Relaxed structures from a DFT study of Te on Se's site in free-standing monolayer MoSSe (Janus 2H)

They can include metastable forms and reference structures, such as a clean host or a free molecule. Learned potentials proposed many of the starting structures, and made any amorphous part.

A slab (Mo36S36Se35Te, charge +2, net moment 2 μB), relaxed in r2SCAN+rVV10:
108
Lattice="19.4219 0 0 -9.7109 16.8198 0 0 0 19" pbc="T T F"
Te 0 1.87 7.75
Se 3.272 1.868 8.011
Se 6.483 1.867 8.031
Se 9.71 1.869 8.035
Se 12.942 1.869 8.031
Se 16.153 1.864 8.011
Se -1.631 4.704 8.011
Se 1.633 4.7 8.013
Se 4.862 4.678 8.032
Se 8.096 4.673 8.036
Se 11.328 4.67 8.035
Se 14.557 4.677 8.031
Se -3.241 7.482 8.031
Se -0.001 7.49 8.026
Se 3.243 7.483 8.032
Se 6.476 7.474 8.036
Se 9.71 7.476 8.036
Se 12.947 7.477 8.035
Se -4.857 10.279 8.034
Se -1.617 10.282 8.032
Se 1.62 10.28 8.032
Se 4.855 10.279 8.034
Se 8.094 10.277 8.035
Se 11.33 10.274 8.035
Se -6.467 13.075 8.031
Se -3.235 13.078 8.032
Se -0.001 13.083 8.032
Se 3.237 13.081 8.032
Se 6.47 13.072 8.03
Se 9.71 13.074 8.03
Se -8.072 15.856 8.012
Se -4.845 15.879 8.025
Se -1.614 15.885 8.032
Se 1.616 15.882 8.031
Se 4.844 15.879 8.025
Se 8.077 15.859 8.012
Mo 3.24 -0.001 9.706
Mo 9.714 0 9.726
Mo 12.944 0 9.723
Mo 1.641 2.812 9.686
Mo 4.867 2.807 9.722
Mo 8.092 2.804 9.728
Mo 11.329 2.799 9.727
Mo 14.563 2.806 9.72
Mo 17.78 2.817 9.685
Mo 0.003 5.616 9.708
Mo 3.239 5.613 9.722
Mo 6.477 5.604 9.728
Mo 9.715 5.608 9.729
Mo 12.943 5.609 9.727
Mo 16.18 5.61 9.72
Mo -4.854 8.413 9.727
Mo -1.622 8.414 9.724
Mo 1.62 8.409 9.724
Mo 4.86 8.413 9.728
Mo 8.091 8.411 9.729
Mo 11.329 8.406 9.728
Mo -3.236 11.21 9.726
Mo 0.003 11.216 9.725
Mo 3.235 11.214 9.726
Mo 6.474 11.207 9.727
Mo 9.714 11.212 9.727
Mo 12.946 11.213 9.727
Mo -4.85 14.016 9.723
Mo -1.621 14.018 9.725
Mo 1.619 14.012 9.724
Mo 4.858 14.016 9.722
Mo 8.088 14.011 9.72
Mo 11.333 14.005 9.721
Mo -3.234 16.816 9.723
Mo 6.469 16.813 9.706
Mo 9.717 16.798 9.685
S -0.002 1.87 11.165
S 3.237 1.869 11.224
S 6.475 1.864 11.247
S 9.71 1.868 11.249
S 12.952 1.867 11.245
S 16.19 1.865 11.225
S -1.613 4.67 11.223
S 1.615 4.666 11.226
S 4.853 4.673 11.245
S 8.096 4.673 11.25
S 11.33 4.668 11.249
S 14.565 4.673 11.243
S -3.236 7.473 11.246
S -0.002 7.474 11.241
S 3.239 7.478 11.246
S 12.951 7.477 11.249
S -4.857 10.281 11.249
S -1.615 10.28 11.246
S 1.618 10.276 11.247
S 4.853 10.281 11.25
S 8.096 10.28 11.249
S 11.33 10.276 11.249
S -6.469 13.083 11.246
S -3.237 13.08 11.246
S -0.002 13.084 11.246
S 3.24 13.084 11.246
S 6.474 13.079 11.245
S 9.709 13.084 11.244
S -8.092 15.886 11.224
S -4.861 15.888 11.239
S -1.616 15.886 11.246
S 1.62 15.881 11.246
S 4.857 15.888 11.239
S 8.099 15.891 11.223
S 6.475 7.472 11.25
S 9.709 7.477 11.25

A slab (Mo36S36Se35Te, charge +1, net moment 1 μB), relaxed in r2SCAN+rVV10:
108
Lattice="19.4219 0 0 -9.7109 16.8198 0 0 0 19" pbc="T T F"
Te 0.001 1.869 7.744
Se 3.274 1.868 8.007
Se 6.487 1.869 8.034
Se 9.712 1.869 8.042
Se 12.938 1.868 8.035
Se 16.15 1.866 8.008
Se -1.633 4.705 8.008
Se 1.636 4.705 8.008
Se 4.867 4.679 8.033
Se 8.097 4.674 8.043
Se 11.327 4.673 8.043
Se 14.557 4.678 8.033
Se -3.242 7.486 8.035
Se 0.001 7.493 8.028
Se 3.244 7.486 8.036
Se 6.478 7.478 8.044
Se 9.712 7.475 8.046
Se 12.946 7.478 8.043
Se -4.855 10.279 8.042
Se -1.618 10.284 8.039
Se 1.62 10.284 8.04
Se 4.856 10.279 8.043
Se 8.093 10.275 8.043
Se 11.331 10.275 8.043
Se -6.467 13.072 8.034
Se -3.232 13.079 8.038
Se 0.001 13.082 8.041
Se 3.235 13.079 8.04
Se 6.469 13.071 8.035
Se 9.712 13.069 8.032
Se -8.072 15.855 8.006
Se -4.84 15.877 8.026
Se -1.613 15.884 8.039
Se 1.615 15.883 8.039
Se 4.842 15.877 8.028
Se 8.073 15.855 8.008
Mo 6.477 -0.001 9.725
Mo 9.712 -0.001 9.732
Mo 12.946 -0.001 9.726
Mo 1.641 2.816 9.677
Mo 4.865 2.805 9.719
Mo 8.096 2.803 9.733
Mo 11.329 2.803 9.733
Mo 14.56 2.805 9.72
Mo 17.783 2.816 9.677
Mo -3.241 5.612 9.72
Mo 0.002 5.613 9.703
Mo 3.243 5.613 9.721
Mo 6.477 5.607 9.732
Mo 9.713 5.607 9.737
Mo 12.946 5.608 9.732
Mo -4.855 8.412 9.733
Mo -1.619 8.413 9.727
Mo 1.62 8.413 9.727
Mo 4.858 8.412 9.734
Mo 8.094 8.41 9.737
Mo 11.33 8.409 9.737
Mo -6.472 11.212 9.732
Mo -3.236 11.213 9.733
Mo 0.001 11.214 9.733
Mo 3.238 11.214 9.734
Mo 6.474 11.211 9.734
Mo 9.712 11.211 9.732
Mo -8.089 14.009 9.719
Mo -4.852 14.015 9.725
Mo -1.618 14.017 9.732
Mo 1.619 14.016 9.732
Mo 4.855 14.015 9.727
Mo 8.091 14.009 9.72
Mo -6.468 16.817 9.701
Mo 6.47 16.816 9.703
Mo 9.713 16.795 9.676
S 0.002 1.868 11.153
S 3.232 1.868 11.216
S 6.473 1.868 11.246
S 12.951 1.867 11.246
S 16.193 1.868 11.218
S -1.614 4.667 11.217
S 1.615 4.667 11.218
S 4.854 4.67 11.243
S 14.57 4.671 11.242
S -3.234 7.474 11.247
S 0.001 7.469 11.238
S 3.236 7.474 11.247
S -6.473 13.085 11.245
S -3.238 13.084 11.25
S 6.476 13.084 11.247
S 9.712 13.086 11.242
S -8.094 15.892 11.216
S -4.861 15.889 11.236
S -1.62 15.886 11.25
S 4.862 15.889 11.238
S 8.097 15.892 11.217
S 9.712 1.868 11.253
S 8.093 4.671 11.253
S 11.332 4.671 11.253
S 6.474 7.475 11.254
S 9.712 7.475 11.256
S 12.95 7.475 11.253
S -4.854 10.279 11.253
S -1.617 10.278 11.25
S 1.619 10.278 11.251
S 4.856 10.279 11.254
S 8.094 10.28 11.254
S 11.331 10.28 11.253
S 0.001 13.083 11.252
S 3.239 13.084 11.251
S 1.621 15.886 11.25

A slab (Mo36S36Se35Te, charge +1, net moment 1 μB), relaxed in r2SCAN+rVV10:
108
Lattice="19.4219 0 0 -9.7109 16.8198 0 0 0 19" pbc="T T F"
Te 0.001 1.869 7.743
Se 3.274 1.868 8.007
Se 6.487 1.869 8.034
Se 9.712 1.869 8.042
Se 12.937 1.868 8.035
Se 16.15 1.866 8.008
Se -1.633 4.705 8.008
Se 1.636 4.705 8.008
Se 4.867 4.679 8.033
Se 8.097 4.674 8.043
Se 11.327 4.673 8.044
Se 14.556 4.678 8.033
Se -3.242 7.486 8.035
Se 0.001 7.493 8.028
Se 3.244 7.487 8.036
Se 6.479 7.478 8.044
Se 9.712 7.475 8.046
Se 12.946 7.478 8.044
Se -4.854 10.278 8.042
Se -1.618 10.284 8.04
Se 1.621 10.284 8.04
Se 4.857 10.279 8.043
Se 8.093 10.275 8.043
Se 11.331 10.274 8.043
Se -6.466 13.072 8.034
Se -3.232 13.079 8.039
Se 0.001 13.082 8.041
Se 3.235 13.08 8.04
Se 6.469 13.071 8.035
Se 9.712 13.069 8.032
Se -8.071 15.855 8.006
Se -4.84 15.877 8.026
Se -1.613 15.884 8.039
Se 1.615 15.883 8.04
Se 4.842 15.876 8.028
Se 8.073 15.855 8.008
Mo 6.477 -0.001 9.725
Mo 9.713 -0.001 9.733
Mo 12.946 -0.001 9.727
Mo 1.641 2.816 9.677
Mo 4.866 2.805 9.719
Mo 8.096 2.804 9.733
Mo 11.328 2.802 9.733
Mo 14.56 2.804 9.72
Mo 17.783 2.816 9.677
Mo -3.242 5.612 9.72
Mo 0.002 5.613 9.703
Mo 3.243 5.613 9.72
Mo 6.477 5.607 9.732
Mo 9.713 5.606 9.737
Mo 12.947 5.608 9.733
Mo -4.855 8.411 9.733
Mo -1.618 8.413 9.727
Mo 1.62 8.412 9.727
Mo 4.859 8.412 9.734
Mo 8.094 8.41 9.737
Mo 11.33 8.409 9.737
Mo -6.472 11.212 9.733
Mo -3.236 11.213 9.733
Mo 0.002 11.214 9.733
Mo 3.238 11.214 9.734
Mo 6.474 11.211 9.734
Mo 9.713 11.211 9.732
Mo -8.089 14.009 9.718
Mo -4.852 14.015 9.725
Mo -1.617 14.017 9.732
Mo 1.619 14.016 9.733
Mo 4.856 14.014 9.727
Mo 8.091 14.009 9.719
Mo -6.468 16.817 9.7
Mo 6.469 16.816 9.703
Mo 9.713 16.795 9.676
S 0.002 1.868 11.152
S 3.232 1.868 11.215
S 6.473 1.868 11.246
S 12.952 1.867 11.247
S 16.193 1.868 11.218
S -1.614 4.666 11.216
S 1.616 4.667 11.218
S 4.854 4.67 11.243
S 14.57 4.671 11.243
S -3.234 7.474 11.247
S 0.001 7.469 11.238
S 3.236 7.474 11.247
S -6.473 13.085 11.246
S -3.237 13.084 11.25
S 6.476 13.084 11.246
S 9.713 13.085 11.242
S -8.094 15.892 11.215
S -4.861 15.889 11.236
S -1.62 15.886 11.25
S 4.863 15.889 11.238
S 8.098 15.891 11.216
S 9.712 1.868 11.253
S 8.093 4.671 11.254
S 11.332 4.671 11.254
S 6.475 7.475 11.254
S 9.712 7.475 11.257
S 12.95 7.475 11.254
S -4.854 10.279 11.253
S -1.617 10.277 11.251
S 1.619 10.277 11.251
S 4.856 10.279 11.254
S 8.094 10.28 11.254
S 11.331 10.28 11.253
S 0.001 13.082 11.252
S 3.24 13.084 11.251
S 1.621 15.886 11.251

A slab (Mo36S36Se35Te), relaxed in r2SCAN+rVV10:
108
Lattice="19.4219 0 0 -9.7109 16.8198 0 0 0 19" pbc="T T F"
Te 0.001 1.869 7.745
Se 3.273 1.867 8.005
Se 6.485 1.869 8.031
Se 9.711 1.868 8.038
Se 12.937 1.868 8.031
Se 16.151 1.866 8.005
Se -1.634 4.704 8.006
Se 1.634 4.704 8.006
Se 4.866 4.678 8.03
Se 8.096 4.673 8.039
Se 11.327 4.673 8.039
Se 14.557 4.678 8.029
Se -3.242 7.485 8.031
Se 0.001 7.491 8.024
Se 3.243 7.485 8.032
Se 6.477 7.477 8.039
Se 9.711 7.475 8.042
Se 12.946 7.477 8.039
Se -4.855 10.278 8.038
Se -1.618 10.283 8.035
Se 1.62 10.283 8.035
Se 4.856 10.278 8.038
Se 8.093 10.274 8.039
Se 11.33 10.275 8.039
Se -6.468 13.072 8.032
Se -3.233 13.079 8.035
Se 0 13.082 8.037
Se 3.234 13.079 8.035
Se 6.469 13.071 8.031
Se 9.712 13.07 8.029
Se -8.073 15.856 8.005
Se -4.842 15.877 8.023
Se -1.615 15.883 8.035
Se 1.615 15.883 8.035
Se 4.842 15.876 8.024
Se 8.073 15.855 8.005
Mo 6.476 -0.001 9.721
Mo 9.711 -0.001 9.728
Mo 1.64 2.816 9.675
Mo 4.864 2.805 9.716
Mo 8.095 2.803 9.728
Mo 11.328 2.803 9.728
Mo 14.56 2.804 9.716
Mo 17.783 2.815 9.675
Mo -3.242 5.613 9.716
Mo 0.001 5.613 9.699
Mo 3.242 5.612 9.717
Mo 6.476 5.607 9.728
Mo 9.712 5.606 9.732
Mo 12.946 5.607 9.727
Mo -4.856 8.411 9.728
Mo -1.619 8.412 9.722
Mo 1.619 8.412 9.722
Mo 4.857 8.411 9.729
Mo 8.093 8.409 9.732
Mo 11.33 8.409 9.732
Mo -6.473 11.211 9.728
Mo -3.236 11.213 9.728
Mo 0 11.214 9.727
Mo 3.237 11.213 9.728
Mo 6.474 11.211 9.729
Mo 9.711 11.211 9.728
Mo -8.089 14.009 9.716
Mo -4.853 14.015 9.722
Mo -1.618 14.016 9.727
Mo 1.618 14.016 9.727
Mo 4.854 14.014 9.722
Mo 8.09 14.008 9.716
Mo -6.468 16.817 9.699
Mo 3.235 16.818 9.722
Mo 6.469 16.816 9.699
Mo 9.712 16.796 9.675
S 0.001 1.868 11.16
S 3.231 1.868 11.219
S 6.472 1.868 11.246
S 12.951 1.867 11.246
S 16.192 1.868 11.22
S -1.614 4.666 11.219
S 1.615 4.667 11.22
S 4.853 4.67 11.243
S 14.57 4.67 11.243
S -3.234 7.474 11.247
S 0 7.468 11.238
S 3.235 7.474 11.246
S -1.617 10.277 11.249
S 1.618 10.277 11.25
S -6.473 13.084 11.246
S -3.238 13.083 11.249
S 3.238 13.083 11.249
S 6.475 13.084 11.246
S 9.712 13.085 11.243
S -8.095 15.892 11.219
S -4.862 15.889 11.237
S -1.62 15.886 11.249
S 1.62 15.885 11.249
S 4.862 15.888 11.238
S 8.096 15.891 11.219
S 9.711 1.867 11.252
S 8.092 4.671 11.253
S 11.331 4.671 11.253
S 6.473 7.474 11.253
S 9.712 7.475 11.255
S 12.95 7.474 11.253
S -4.854 10.279 11.252
S 4.855 10.279 11.253
S 8.093 10.28 11.253
S 11.33 10.28 11.253
S 0 13.082 11.251

A slab (Mo36S36Se35Te), relaxed in HSE06:
108
Lattice="19.289 0 0 -9.6445 16.7047 0 0 0 19" pbc="T T F"
Te 0.001 1.857 7.755
Se 3.251 1.855 8.01
Se 6.441 1.856 8.036
Se 9.645 1.856 8.042
Se 12.848 1.855 8.036
Se 16.039 1.854 8.01
Se 4.833 4.647 8.034
Se 8.041 4.641 8.044
Se 11.249 4.641 8.044
Se 14.457 4.646 8.034
Se -1.623 4.672 8.01
Se 1.624 4.673 8.01
Se -3.22 7.435 8.036
Se 0.001 7.441 8.029
Se 3.221 7.435 8.036
Se 6.433 7.426 8.044
Se 9.645 7.424 8.047
Se 12.857 7.426 8.044
Se -4.822 10.209 8.043
Se -1.607 10.213 8.04
Se 1.608 10.213 8.04
Se 4.823 10.208 8.043
Se 8.037 10.204 8.044
Se 11.253 10.205 8.044
Se -6.423 12.982 8.037
Se -3.211 12.99 8.04
Se 0 12.993 8.042
Se 3.211 12.989 8.04
Se 6.424 12.981 8.036
Se 9.645 12.98 8.035
Se -8.017 15.747 8.01
Se 8.018 15.746 8.01
Se -4.809 15.769 8.029
Se -1.604 15.775 8.04
Se 1.603 15.774 8.04
Se 4.809 15.768 8.029
Mo 6.432 0 9.719
Mo 9.644 -0.001 9.725
Mo 12.857 -0.002 9.718
Mo 1.629 2.797 9.672
Mo 4.83 2.786 9.713
Mo 8.039 2.784 9.725
Mo 11.25 2.783 9.725
Mo 14.459 2.785 9.712
Mo 17.661 2.796 9.671
Mo -3.219 5.575 9.712
Mo 0.001 5.574 9.696
Mo 3.22 5.575 9.713
Mo 6.432 5.569 9.724
Mo 9.645 5.568 9.728
Mo 12.858 5.569 9.724
Mo -4.823 8.354 9.725
Mo -1.608 8.355 9.719
Mo 1.608 8.355 9.719
Mo 4.824 8.354 9.725
Mo 8.038 8.352 9.729
Mo 11.252 8.352 9.728
Mo -6.428 11.135 9.725
Mo -3.214 11.137 9.725
Mo 0 11.137 9.724
Mo 3.215 11.137 9.725
Mo 6.429 11.134 9.725
Mo 9.645 11.134 9.724
Mo -8.034 13.913 9.713
Mo -4.82 13.919 9.719
Mo -1.607 13.92 9.724
Mo 1.607 13.92 9.724
Mo 4.821 13.918 9.718
Mo 8.034 13.913 9.712
Mo -6.425 16.703 9.696
Mo 6.425 16.701 9.695
Mo 9.645 16.68 9.671
S 0.001 1.856 11.15
S 3.208 1.856 11.209
S 6.428 1.855 11.236
S 9.645 1.855 11.242
S 12.862 1.854 11.235
S 16.081 1.855 11.208
S -1.603 4.635 11.208
S 1.604 4.635 11.209
S 4.82 4.639 11.232
S 8.037 4.639 11.242
S 11.254 4.639 11.242
S 14.47 4.638 11.232
S -3.213 7.423 11.236
S 0 7.417 11.227
S 3.213 7.423 11.236
S 6.429 7.424 11.243
S 9.645 7.424 11.245
S 12.861 7.423 11.242
S -4.821 10.209 11.242
S -1.607 10.207 11.239
S 1.607 10.207 11.239
S 4.822 10.209 11.242
S 8.037 10.209 11.243
S 11.252 10.209 11.242
S -6.429 12.995 11.236
S -3.216 12.994 11.239
S 0 12.993 11.241
S 3.216 12.994 11.239
S 6.43 12.994 11.236
S 9.645 12.995 11.232
S -8.04 15.783 11.209
S -4.829 15.781 11.227
S -1.61 15.777 11.239
S 1.609 15.777 11.239
S 4.829 15.78 11.227
S 8.041 15.782 11.208

A slab (Mo36S36Se35Te, charge -1, net moment 1 μB), relaxed in r2SCAN+rVV10:
108
Lattice="19.4219 0 0 -9.7109 16.8198 0 0 0 19" pbc="T T F"
Te 0.001 1.869 7.748
Se 3.274 1.867 8.004
Se 6.486 1.869 8.032
Se 9.712 1.868 8.038
Se 12.937 1.868 8.032
Se 16.149 1.866 8.005
Se -1.634 4.705 8.005
Se 1.635 4.705 8.005
Se 4.867 4.679 8.029
Se 8.097 4.673 8.04
Se 11.327 4.673 8.04
Se 14.556 4.678 8.03
Se -3.242 7.486 8.032
Se 0.001 7.492 8.024
Se 3.244 7.486 8.033
Se 6.478 7.477 8.04
Se 9.712 7.475 8.043
Se 12.945 7.477 8.04
Se -4.855 10.278 8.039
Se -1.618 10.283 8.036
Se 1.62 10.283 8.036
Se 4.857 10.278 8.039
Se 8.093 10.274 8.04
Se 11.33 10.274 8.04
Se -6.467 13.071 8.032
Se -3.233 13.079 8.036
Se 0 13.082 8.038
Se 3.234 13.079 8.036
Se 6.468 13.071 8.032
Se 9.712 13.068 8.029
Se -8.072 15.854 8.004
Se -4.841 15.877 8.023
Se -1.614 15.883 8.036
Se 1.615 15.883 8.036
Se 4.842 15.876 8.024
Se 8.073 15.854 8.005
Mo 6.477 -0.002 9.72
Mo 9.711 -0.001 9.725
Mo 1.643 2.817 9.673
Mo 4.864 2.806 9.713
Mo 8.096 2.803 9.728
Mo 11.327 2.803 9.728
Mo 14.56 2.805 9.713
Mo 17.781 2.816 9.673
Mo 0.001 5.613 9.695
Mo 3.243 5.612 9.715
Mo 6.477 5.607 9.727
Mo 9.712 5.606 9.73
Mo 12.946 5.607 9.727
Mo 16.18 5.612 9.715
Mo -4.856 8.411 9.726
Mo -1.618 8.412 9.721
Mo 1.619 8.413 9.721
Mo 4.858 8.411 9.727
Mo 8.093 8.409 9.732
Mo 11.33 8.409 9.732
Mo -6.473 11.21 9.728
Mo -3.236 11.213 9.727
Mo 0 11.214 9.725
Mo 3.238 11.213 9.728
Mo 6.474 11.21 9.728
Mo 9.712 11.21 9.725
Mo -4.853 14.015 9.719
Mo -1.618 14.016 9.727
Mo 1.619 14.016 9.727
Mo 4.854 14.014 9.719
Mo 8.091 14.008 9.715
Mo 11.332 14.008 9.714
Mo -6.468 16.817 9.696
Mo 3.235 16.817 9.721
Mo 6.469 16.816 9.697
Mo 9.712 16.793 9.67
S 0.001 1.866 11.15
S 3.233 1.868 11.214
S 6.471 1.868 11.241
S 9.712 1.866 11.248
S 12.952 1.867 11.241
S 16.191 1.868 11.215
S -1.613 4.667 11.214
S 1.614 4.668 11.215
S 4.854 4.669 11.239
S 8.093 4.671 11.249
S 11.33 4.671 11.249
S 14.57 4.669 11.239
S -3.235 7.474 11.242
S 0.001 7.467 11.234
S 3.237 7.475 11.242
S 6.472 7.475 11.25
S 12.951 7.475 11.249
S -4.854 10.277 11.248
S -1.616 10.278 11.246
S 1.617 10.278 11.246
S 4.856 10.278 11.249
S 8.094 10.28 11.25
S 11.329 10.28 11.249
S -6.472 13.084 11.242
S -3.239 13.084 11.245
S 0 13.081 11.247
S 3.24 13.084 11.246
S 6.474 13.084 11.242
S 9.712 13.083 11.239
S -8.095 15.892 11.213
S -4.862 15.887 11.233
S -1.619 15.886 11.245
S 1.619 15.886 11.245
S 4.863 15.887 11.234
S 8.098 15.891 11.214
S 9.712 7.473 11.252

A slab (Mo36S36Se35Te, charge -2, net moment 2 μB), relaxed in r2SCAN+rVV10:
108
Lattice="19.4219 0 0 -9.7109 16.8198 0 0 0 19" pbc="T T F"
Te 0.001 1.868 7.751
Se 3.274 1.867 8.007
Se 6.486 1.869 8.035
Se 9.712 1.869 8.04
Se 12.937 1.869 8.035
Se 16.149 1.867 8.007
Se -1.635 4.705 8.006
Se 1.636 4.705 8.007
Se 4.868 4.679 8.031
Se 8.097 4.674 8.042
Se 11.326 4.674 8.042
Se 14.555 4.679 8.031
Se -3.243 7.485 8.035
Se 0.001 7.492 8.025
Se 3.244 7.486 8.035
Se 6.478 7.478 8.042
Se 9.711 7.475 8.046
Se 12.945 7.478 8.042
Se -4.855 10.278 8.04
Se -1.618 10.283 8.037
Se 1.62 10.283 8.037
Se 4.856 10.278 8.041
Se 8.093 10.274 8.042
Se 11.33 10.274 8.042
Se -6.468 13.071 8.035
Se -3.233 13.079 8.037
Se 0.001 13.082 8.04
Se 3.234 13.079 8.038
Se 6.469 13.072 8.035
Se 9.712 13.068 8.031
Se -8.072 15.854 8.006
Se -4.841 15.877 8.025
Se -1.613 15.883 8.037
Se 1.615 15.883 8.038
Se 4.842 15.877 8.025
Se 8.073 15.854 8.007
Mo 9.711 -0.001 9.727
Mo 1.645 2.818 9.673
Mo 4.862 2.807 9.715
Mo 8.097 2.804 9.728
Mo 11.326 2.805 9.728
Mo 14.561 2.807 9.715
Mo 17.778 2.819 9.673
Mo 0 5.613 9.696
Mo 3.245 5.61 9.715
Mo 6.477 5.608 9.726
Mo 9.712 5.605 9.732
Mo 12.946 5.608 9.726
Mo 16.18 5.61 9.715
Mo -4.858 8.413 9.728
Mo -1.616 8.413 9.721
Mo 1.617 8.414 9.72
Mo 4.859 8.412 9.728
Mo 8.092 8.411 9.732
Mo 11.331 8.411 9.732
Mo -6.472 11.209 9.728
Mo -3.236 11.213 9.726
Mo 0.001 11.212 9.726
Mo 3.237 11.213 9.727
Mo 6.474 11.209 9.728
Mo 9.711 11.21 9.726
Mo -4.851 14.016 9.72
Mo -1.619 14.017 9.726
Mo 1.62 14.017 9.726
Mo 4.852 14.016 9.72
Mo 8.093 14.009 9.715
Mo 11.33 14.009 9.715
Mo -6.468 16.816 9.696
Mo -3.234 16.816 9.72
Mo 3.236 16.816 9.72
Mo 6.469 16.816 9.696
Mo 9.712 16.789 9.673
S 0 1.869 11.146
S 3.232 1.867 11.212
S 6.472 1.867 11.239
S 9.712 1.867 11.246
S 12.95 1.867 11.239
S 16.191 1.867 11.212
S -1.614 4.668 11.213
S 1.615 4.668 11.212
S 4.854 4.671 11.238
S 8.092 4.672 11.247
S 11.331 4.671 11.248
S 14.569 4.671 11.237
S -3.235 7.474 11.239
S 0.001 7.468 11.231
S 3.235 7.474 11.239
S 6.474 7.474 11.248
S 9.711 7.475 11.249
S 12.95 7.475 11.247
S -4.854 10.279 11.247
S -1.618 10.277 11.243
S 1.619 10.277 11.244
S 4.855 10.28 11.246
S 8.093 10.28 11.248
S 11.33 10.28 11.247
S -6.474 13.084 11.238
S -3.237 13.083 11.243
S 0 13.082 11.243
S 3.239 13.083 11.243
S 6.474 13.084 11.239
S 9.712 13.084 11.237
S -8.093 15.891 11.213
S -4.861 15.889 11.231
S -1.619 15.885 11.244
S 1.62 15.886 11.243
S 4.863 15.889 11.232
S 8.095 15.891 11.212

A slab (Mo36S36Se35Te, charge -2), relaxed in r2SCAN+rVV10:
108
Lattice="19.4219 0 0 -9.7109 16.8198 0 0 0 19" pbc="T T F"
Te 0.002 1.869 7.748
Se 3.275 1.867 8.008
Se 6.487 1.868 8.036
Se 9.712 1.869 8.042
Se 12.937 1.869 8.036
Se 16.149 1.867 8.007
Se -1.633 4.706 8.007
Se 1.637 4.705 8.007
Se 4.869 4.679 8.032
Se 8.098 4.673 8.044
Se 11.327 4.674 8.043
Se 14.556 4.679 8.032
Se -3.242 7.485 8.036
Se 0.001 7.493 8.026
Se 3.244 7.486 8.036
Se 6.479 7.478 8.044
Se 9.712 7.475 8.048
Se 12.945 7.478 8.044
Se -4.854 10.279 8.042
Se -1.618 10.283 8.04
Se 1.621 10.284 8.039
Se 4.857 10.278 8.042
Se 8.094 10.275 8.043
Se 11.332 10.274 8.044
Se -6.467 13.071 8.037
Se -3.232 13.079 8.04
Se 0.001 13.082 8.042
Se 3.234 13.079 8.04
Se 6.47 13.071 8.036
Se 9.712 13.068 8.032
Se -8.069 15.855 8.008
Se -4.839 15.877 8.027
Se -1.612 15.883 8.039
Se 1.616 15.883 8.04
Se 4.842 15.877 8.026
Se 8.075 15.854 8.008
Mo 9.712 -0.001 9.729
Mo 1.644 2.818 9.673
Mo 4.863 2.808 9.716
Mo 8.097 2.805 9.73
Mo 11.327 2.805 9.729
Mo 14.562 2.807 9.716
Mo 17.781 2.819 9.672
Mo 0.002 5.614 9.696
Mo 3.246 5.609 9.716
Mo 6.478 5.608 9.728
Mo 9.713 5.604 9.734
Mo 12.947 5.608 9.728
Mo 16.18 5.61 9.715
Mo -4.857 8.414 9.73
Mo -1.616 8.413 9.722
Mo 1.618 8.414 9.722
Mo 4.86 8.412 9.73
Mo 8.092 8.412 9.734
Mo 11.331 8.41 9.734
Mo -6.471 11.208 9.73
Mo -3.235 11.213 9.729
Mo 0.002 11.211 9.728
Mo 3.238 11.213 9.729
Mo 6.475 11.208 9.729
Mo 9.712 11.21 9.728
Mo -4.851 14.016 9.723
Mo -1.618 14.018 9.729
Mo 1.62 14.017 9.729
Mo 4.853 14.017 9.722
Mo 8.094 14.009 9.716
Mo 11.331 14.01 9.716
Mo -6.466 16.816 9.697
Mo -3.232 16.816 9.722
Mo 3.237 16.816 9.722
Mo 6.469 16.816 9.696
Mo 9.714 16.79 9.672
S 0.001 1.869 11.148
S 3.231 1.868 11.213
S 6.473 1.867 11.241
S 9.712 1.868 11.249
S 12.952 1.868 11.24
S 16.194 1.867 11.211
S -1.611 4.667 11.212
S 1.615 4.666 11.212
S 4.855 4.671 11.239
S 8.093 4.671 11.25
S 11.332 4.671 11.25
S 14.571 4.671 11.238
S -3.234 7.473 11.241
S 0.001 7.468 11.233
S 3.236 7.474 11.241
S 6.474 7.475 11.25
S 12.95 7.475 11.249
S -4.853 10.279 11.249
S -1.616 10.276 11.245
S 1.62 10.277 11.245
S 4.856 10.279 11.248
S 8.094 10.28 11.249
S 11.331 10.28 11.25
S -6.474 13.084 11.241
S -3.237 13.084 11.246
S 0.001 13.082 11.247
S 3.24 13.083 11.245
S 6.475 13.084 11.24
S 9.713 13.085 11.239
S -8.092 15.892 11.213
S -4.86 15.889 11.233
S -1.618 15.886 11.245
S 1.622 15.886 11.245
S 4.864 15.889 11.232
S 8.097 15.892 11.212
S 9.712 7.475 11.252
